Calculated properties

1. CdHgMgTe3 [P3m1], lithium at the mercury position (site 2 of 2), 1/6 substitution: r2SCAN (remark: doubtful) net spin moment of the cell 0.202 μB, largest spin moment on one atom 0.034 μB
2. Y4InSnC2 [P-6m2], neutral Y-on-In antisite, 32-atom cell: r2SCAN mean outward shift of the defect site's first shell of neighbours 0.053 Å, largest shift of a host atom 0.141 Å
3. Sc4N2Se3 [C2/m], germanium at the nitrogen position, 1/6 substitution: HSE06 substitution energy 4.72 eV
4. Al13Ba7 [P-3m1], strontium at the barium position (site 2 of 4), 1/14 substitution: N12 density of states within about 0.4 eV of the Fermi level 0.480 states/eV per atom